Computed values

Crystal  System  Theory  Remark  Bond length Xe-Ni (to the surface) [Å]  Height above the adsorbate-free surface's top heavy atom [Å]
clean NiSi(010) (Pnma setting, b the shortest axis)  Xe atom (bonded to Ni of the surface) of reacted XeF2 (split into Xe (on Ni) and 2 × F (on Si)), 0.89 nm⁻² coverage  r2SCAN+rVV10  the thin slab distorts; the surface is metastable, as it has a lower form; other products may be lower  2.91  2.9